Formula; Symmetry; System; Functional; Remark; Result
BaTeBr; Immm; -; MS1; doubtful; CBM effective mass 0.18 mₑ
NbNi4Pd2Zn; P-4m2; -; MACE-MPA-0 (machine-learned potential); without LO-TO splitting; highest Γ-point phonon frequency 226 cm⁻¹
YSeF; C2/m; -; HSE06+D3(BJ); -; CBM effective mass 0.65 mₑ
SrMgPd2Zn; I-4m2; -; r²SCAN+SOC; -; formation energy from the elements -0.6 eV/atom
SrPtSb; P63/mmc; -; SevenNet-0 (machine-learned potential); -; atomic volume 28 Å3/atom
BaNiC2O6; R-3m; -; LAK; "not the ground state; doubtful: it includes the strain energy of another functional's geometry"; formation energy from the elements -2.0 eV/atom
Nb3VO10; P1; ε_biax = +1.6% in the (001) plane, all other strains zero; PBEsol; -; calculated VBM–CBM gap 2.0 eV
SrScAg2Ga2; P-3m1; +0.75% uniaxial strain along [0001]; r2SCAN; -; mean transverse strain ε_trans -0.082 %
KNaSrCaI6; R3; ε_[11-20] = +2%, uniaxial; PBEsol; -; "c 21.44 Å; D_calc 3.711 g/cc; mean nearest-neighbour distance 3.166 Å; shortest bond length from K to its first coordination sphere 3.393 Å; first-shell K bond distance (max.) 3.595 Å; mean transverse strain ε_trans -0.768 %"
TiPdNi4; F-43m; under uniaxial strain of +2.4% in the [001] direction, other dimensions fixed; PBEsol; -; "DOS within ~0.2 eV of EF 1.094 states/eV per atom; strain energy per atom 6.567 meV atom⁻¹; tension-positive uniaxial stress 7.545 GPa"
Ba2Ir2Al7Tl; P2/m; -; HSE06; -; calculated VBM–CBM gap 0.0 eV
Rh2O3(II)-type indium(III) oxide; -; [001]–[010] shear strain: +3.6%; r2SCAN; doubtful: two programs disagree under PBEsol; mh* (harmonic average over directions) 2.458 mₑ
Pb3FeNb2O9; P-3m1; -; PBEsol; without LO-TO splitting; highest Γ-point phonon frequency 762 cm⁻¹
Mg2HfZrRh2Ga2; P-4m2; ordered P-4m2 structure with 67% unlike-atom pairs; r2SCAN; -; "DOS within ~0.4 eV of EF 0.504 states/eV per atom; relative energy vs. the P-4m2 ordering with 100% heteroatomic pairs 49.62 meV atom⁻¹"
Ni3InSn2; P6/mmm; -; PBEsol; -; "DOS within ~0.2 eV of EF 0.355 states/eV per atom; Voigt–Reuss–Hill shear modulus 58.70 GPa; polycrystalline Young's modulus (Hill) 152.6 GPa; elastic tensor component C11 200.6 GPa; elastic tensor component C12 99.27 GPa; elastic tensor component C13 74.35 GPa"
Mn3Al2Si; Cmmm; -; PBEsol; -; "DOS within ~0.2 eV of EF 0.572 states/eV per atom; near-EF spin polarization -40.52 %; Voigt–Reuss–Hill shear modulus 86.28 GPa; polycrystalline Young's modulus (Hill) 220.2 GPa; max. atomic spin moment ms 2.086 μ_B; isotropic Poisson ratio (VRH) 0.276"